First-principles data

Compound; Symmetry; Case; Functional; Result
Ca8AsP3I4; R-3m, #166; point defect V_I, on the 9d position, fractional coordinates 0.5, 0, 0.5; r2SCAN+rVV10 with HSE06 band edges; "no-phonon line energy for hole trapping by the defect in charge state 0 1.32 eV; lattice reorganization energy λ (h⁺ capture, initial q = 0) 0.38 eV; avg. phonon energy (h⁺ capture at q = 0) 25 meV; HR factor S, lower limit (h⁺ capture, charge state 0) 15.3; classical hole capture barrier from the configuration coordinate diagram (initial charge 0) 0.58 eV; vertical emission energy for radiative hole capture by the 0 state 0.94 eV"
Zn3BeS4; I-42m, #121; vacancy-mediated Zn self-diffusion, ion charge: 2, path: the easiest; HSE06 on a learned potential's paths; diffusion barrier 1.08 eV
SrAl2O4; P21; (001) surface, ending in AlO over Al, from the bulk band edges; r2SCAN meta-GGA; ionization potential 7.19 eV
MgNH; P6/m, #175; point defect Mg_i; r2SCAN with HSE06 band edges; "(+/2+) CTL above the VBM 2.03 eV; (+/2+) CTL below the CBM 1.48 eV; (0/+) CTL above the VBM 2.44 eV; (0/+) CTL below the CBM 1.07 eV"